First-principles data

Task: estimate the r2SCAN meta-GGA result for trigonal Al2GaPSb2 (P3m1, no. 156).
Answer: heat of formation -0.27 eV/atom